calcium- and germanium-codoped wurtzite GaN, with 4.17% and 4.17% of cation sites occupied, respectively, unstressed, disorder represented by a single Ga44Ca2Ge2N48 quasirandom cell | HSE06 (remark: not checked against measurements) | c-axis longitudinal acoustic velocity with piezoelectric stiffening 7.98 km s⁻¹